Calculations on the chlorine-on-oxygen substitutional defect in amorphous indium-gallium-zinc oxide (In:Ga:Zn molar ratio of 3:2:1) (at an O site originally bonded to Ga at 1.82 Å, Zn at 1.88 Å, In at 2.14 Å) with HSE (remark: a learned potential made the glass; not checked against measurements; one site in one model) yield an O vacancy filling energy relative to ½Cl2 (q = 0 empty, q = +1 filled, E_F at the CBM, negative if exothermic) of -1.47 eV and an O vacancy filling energy relative to ½Cl2 (q = +2 empty, q = +1 filled, E_F at the CBM, negative if exothermic) of -1.43 eV.
With optB86b-vdW, we obtain for a 5-layer stack of WSe2 in AbA CaC BcB CbC BaB stacking (sites lettered from the bottom, anions in capitals) (remark: not checked against measurements) a lattice constant set equal to that of the freestanding monolayer of 3.297 angstrom, an interlayer binding energy E_b per interface of 24.98 meV/Å², an out-of-plane potential difference (top minus bottom, in vacuum) of 50.9 mV and a P_2D (out of plane, positive upward) of 0.451 pC/m.
Calculations on a freestanding (001)-oriented HfO2 thin film 8 cation layers thick, cut from the ferroelectric orthorhombic Pca2_1 phase (polar axis c, with 2 × (O replaced by 2 F) on each face per 26 Å² cell, faces named by its polarization as cut) with r2SCAN on r2SCAN+rVV10 geometries (remark: not checked against measurements; the film left that phase as it relaxed, and what it became depends on the search; rough, as the bare film leaves this phase) yield a substitution energy per O replaced with 2 F, relative to the clean slab, with HF as reactant and H2O as by-product (negative if exothermic) of -2.570 eV.
Calculations on a substitutional Re dopant in silicon (Si) (charge +1, spin 1, about Td symmetry, nucleus: Si with 4 Si at 2.35 to 2.37 Å, 3.88 Å from the atom with the most spin, mean of 12 alike) with DD-PBE0 on HSE06 geometries (remark: the isotropic part lacks core polarization) yield a ²⁹Si a_iso of -12.9 MHz and a ²⁹Si anisotropic hyperfine parameter b (with A∥ = a + 2b) of -1.89 MHz.